NbSnS₄ (space group P2/m, #10), constrained to the NbPtS₄ lattice by rVV10 -> density of electronic states g(E) within roughly 0.2 eV on either side of the Fermi level 0.482 states/eV per atom
La₂LuNiAl₃Ge₂ (space group Amm2, #38), under uniaxial strain of +2% in the [010] direction by MS-PBEl -> density of electronic states g(E) within roughly 0.2 eV on either side of the Fermi level 0.484 states/eV per atom
HfNbN (space group P4/nmm, #129) by vdW-DF-cx -> density of electronic states g(E) within roughly 0.2 eV on either side of the Fermi level 0.506 states/eV per atom
Rh₂Co₃ (space group I4/mmm, #139) by PBEsol -> density of electronic states g(E) within roughly 0.2 eV on either side of the Fermi level 1.338 states/eV per atom, spin polarisation near the Fermi level -21.79 %, highest spin moment of any atom 1.657 μB, magnetocrystalline anisotropy energy (positive for an easy axis) -0.074 meV/atom, uniaxial magnetocrystalline anisotropy constant Ku (positive for easy axis) -1.016 MJ/m³, orbital moment of the most magnetic element 0.066 μB
Mn₄N (space group Pm3̄m, #221) by mTASK -> density of electronic states g(E) within roughly 0.2 eV on either side of the Fermi level 0.703 states/eV per atom, spin polarisation near the Fermi level 4.26 %, highest spin moment of any atom 3.854 μB; vs measured: ordered moment 3.8 μB (for Mn, 1a site)
AgNiS₂ (space group P6₃/mmc, #194), +2.25% (0001) biaxial strain, out-of-plane dimension fixed by PBEsol -> density of electronic states g(E) within roughly 0.2 eV on either side of the Fermi level 0.649 states/eV per atom, total energy per atom referenced to zero strain 8.668 meV/atom, mean biaxial stress (tension positive) 3.647 GPa
CdBi₂O₆ (space group P3̄1m, #162) by LDA -> density of electronic states g(E) within roughly 0.2 eV on either side of the Fermi level 0.307 states/eV per atom
Zr₃S₃Se₂Te (space group P3m1, #156), under biaxial strain of +0.8% in the (0001) plane by TM -> density of electronic states g(E) within roughly 0.2 eV on either side of the Fermi level 0.207 states/eV per atom
RuCo₂Ni (space group Cm, #8) by LDA -> density of electronic states g(E) within roughly 0.2 eV on either side of the Fermi level 1.565 states/eV per atom, avg. Fermi velocity vF 2.326 10⁵ m/s, spin polarisation near the Fermi level -9.14 %, highest spin moment of any atom 0.980 μB
MgLaNi₂Ga₂ (space group P3̄m1, #164) by HSE06 -> density of electronic states g(E) within roughly 0.2 eV on either side of the Fermi level 0.430 states/eV per atom
Hf2Co2SiGe3 (space group Amm2) by HSE12s+SOC -> density of electronic states g(E) within roughly 0.2 eV on either side of the Fermi level 0.319 states/eV per atom
Au₂CuSn₄ (space group C2/m, #12), under an applied pressure of 2 GPa by r2SCAN -> density of electronic states g(E) within roughly 0.2 eV on either side of the Fermi level 0.310 states/eV per atom
La₃B₂C₂As₂ (space group C2/m, #12) by LDA -> density of electronic states g(E) within roughly 0.2 eV on either side of the Fermi level 0.291 states/eV per atom
FePtSe (space group P3̄m1, #164) by r2SCAN+D3(BJ) -> density of electronic states g(E) within roughly 0.2 eV on either side of the Fermi level 0.606 states/eV per atom, spin polarisation near the Fermi level 3.36 %, highest spin moment of any atom 2.818 μB
Co₂AgCuAl₆ (space group P3m1, #156) by PBEsol -> density of electronic states g(E) within roughly 0.2 eV on either side of the Fermi level 0.372 states/eV per atom
Pd₂Ge (space group P4/nmm, #129), under biaxial strain of -1.2% in the (001) plane by r2SCAN -> density of electronic states g(E) within roughly 0.2 eV on either side of the Fermi level 0.164 states/eV per atom, total energy per atom referenced to zero strain 3.550 meV/atom, mean biaxial stress (tension positive) -3.064 GPa
Hf₃Zr₂N₄ (space group C2/m, #12), under an applied pressure of 5 GPa by PBEsol -> density of electronic states g(E) within roughly 0.2 eV on either side of the Fermi level 0.363 states/eV per atom
Sr₃PtAl₂InPb₂ (space group Amm2, #38) by PBEsol -> density of electronic states g(E) within roughly 0.2 eV on either side of the Fermi level 0.391 states/eV per atom
LaZnP (space group P6₃/mmc, #194) by HSE06 (remark: doubtful) -> density of electronic states g(E) within roughly 0.2 eV on either side of the Fermi level 0.164 states/eV per atom
Zr2IrPt3Si4 (space group P-4m2) by LDA -> density of electronic states g(E) within roughly 0.2 eV on either side of the Fermi level 0.206 states/eV per atom
CuCN₂ (space group R3̄m, #166) by r2SCAN -> density of electronic states g(E) within roughly 0.2 eV on either side of the Fermi level 0.483 states/eV per atom, avg. Fermi velocity vF 3.926 10⁵ m/s
Ag₂Au (space group P3̄m1, #164) by rSCAN -> density of electronic states g(E) within roughly 0.2 eV on either side of the Fermi level 0.261 states/eV per atom, avg. Fermi velocity vF 13.55 10⁵ m/s
LaCo (space group P63/mmc), -1% biaxial strain in the (0001) plane by LDA (remark: doubtful: the run may have ended in a false, metastable or unconverged electronic or spin state) -> density of electronic states g(E) within roughly 0.2 eV on either side of the Fermi level 1.321 states/eV per atom, avg. Fermi velocity vF 2.114 10⁵ m/s, highest spin moment of any atom 0.000 μB, total energy per atom referenced to zero strain 0.306 meV/atom, mean biaxial stress (tension positive) -0.525 GPa
CuAl₆ (space group C2/m, #12), under an applied pressure of 15 GPa by SCAN+rVV10 -> density of electronic states g(E) within roughly 0.2 eV on either side of the Fermi level 0.291 states/eV per atom
body-centered cubic Ag by rSCAN -> density of electronic states g(E) within roughly 0.2 eV on either side of the Fermi level 0.272 states/eV per atom, avg. Fermi velocity vF 14.37 10⁵ m/s
MnP-type VS, under uniaxial strain of +1.6% in the [100] direction by rSCAN -> density of electronic states g(E) within roughly 0.2 eV on either side of the Fermi level 0.900 states/eV per atom
CaScAl₆ (space group P4/mmm, #123), under biaxial strain of +3% in the (001) plane by BLYP -> density of electronic states g(E) within roughly 0.2 eV on either side of the Fermi level 0.372 states/eV per atom
Hf₄Ru₅Li (space group P4/mmm, #123) by vdW-DF3-opt1 (remark: doubtful: the average over energy may be far from the value at the Fermi level itself, and can even change the other way) -> density of electronic states g(E) within roughly 0.2 eV on either side of the Fermi level 0.633 states/eV per atom
ScTi₂As (space group Cmcm, #63), constrained to the ScZr₂As lattice by HSE06 -> density of electronic states g(E) within roughly 0.2 eV on either side of the Fermi level 0.793 states/eV per atom
Ti2CoAu (space group P4/mmm) by r2SCAN+rVV10 -> density of electronic states g(E) within roughly 0.2 eV on either side of the Fermi level 0.963 states/eV per atom, avg. Fermi velocity vF 2.939 10⁵ m/s, spin polarisation near the Fermi level 26.10 %, highest spin moment of any atom 1.414 μB
TiB₃ (space group R3̄m, #166) by r2SCAN -> density of electronic states g(E) within roughly 0.2 eV on either side of the Fermi level 0.269 states/eV per atom
Sr₂Si₃ (space group Cmcm, #63), +2.4% (001) biaxial strain, out-of-plane dimension fixed by PBEsol -> density of electronic states g(E) within roughly 0.2 eV on either side of the Fermi level 0.497 states/eV per atom, total energy per atom referenced to zero strain 9.326 meV/atom, mean biaxial stress (tension positive) 2.610 GPa